Sr2FeH6(111) surface in Fm-3m, #225, 4.3 Å film by DFT (PBEsol) (remark: doubtful) => ionisation energy 2.31 eV
HfZrN2 in P-6m2, (11-20) surface, 7.9 Å film by vdW-DF-C09 (remark: doubtful: it includes the strain energy of another functional's geometry) => surface energy per unit area 3.21 J m⁻²
Ba2LaNbO6(010) surface in C2/m, #12, 6.1 Å film by DFT (PBE) => electron affinity (EA) 2.35 eV
CoCu2 in P-3m1, (0001) surface, 6.3 Å film by DFT (PBE) => magnetization M 0.52 Bohr magnetons per atom
YLuSc2O6 in R3 by DFT (PBEsol) => total (electronic + ionic) dielectric constant 18.5
W2SSe3 in P2/m, sheet, 2 layers by HSE06@PBE => calculated energy band gap 1.81 eV
HfO2 in P42/nmc, F substituting for O, 1 in 16 by r2SCAN meta-GGA (remark: doubtful) => substitution energy 2.42 eV
copper antimony disulphide in Pnma, #62 by HSE06 hybrid DFT => calculated widest band gap in the vicinity of the Fermi level 1.489 eV, calculated energy gap between occupied and unoccupied states 1.489 eV; vs experimental value: band gap = 1.5 eV (approximate)